TiRh (space group Cmcm) by HISS → density of electronic states g(E) within roughly 0.2 eV on either side of the Fermi level 0.232 states/eV per atom
L12 VPd3 by optB86b-vdW → density of electronic states g(E) within roughly 0.2 eV on either side of the Fermi level 1.211 states/eV per atom, ⟨vF⟩ 2.108 10⁵ m/s, spin polarisation in the vicinity of the Fermi level 88.17 %, largest local magnetic moment (spin contribution) 1.332 μB
rhombohedral TaNb2C2 (space group R-3m, No. 166), (11-20) surface, 4.7 Å film by rev-vdW-DF2 → density of electronic states g(E) within roughly 0.2 eV on either side of the Fermi level 0.782 states/eV per atom
orthorhombic VCo2NiSi5 (space group Imm2, No. 44) by LDA → density of electronic states g(E) within roughly 0.2 eV on either side of the Fermi level 0.281 states/eV per atom
tetragonal Sc2ZrPd (space group P4/mmm, No. 123), (110) surface, 7.0 Å film by r²SCAN → density of electronic states g(E) within roughly 0.2 eV on either side of the Fermi level 1.190 states/eV per atom
orthorhombic CaSn2Bi2 (space group Cmcm, No. 63) by LDA (remark: doubtful) → density of electronic states g(E) within roughly 0.2 eV on either side of the Fermi level 0.398 states/eV per atom
cubic LaYAgAl (space group F-43m, No. 216), (110) surface, 10.4 Å film by MS-PBEl → density of electronic states g(E) within roughly 0.2 eV on either side of the Fermi level 0.903 states/eV per atom
Co3PtNi2, (001) film, about 10 Å thick by HSE (remark: doubtful: the run may have ended in a false, metastable or unconverged electronic or spin state) → density of electronic states g(E) within roughly 0.2 eV on either side of the Fermi level 0.317 states/eV per atom, spin polarisation in the vicinity of the Fermi level -17.10 %, largest local magnetic moment (spin contribution) 2.222 μB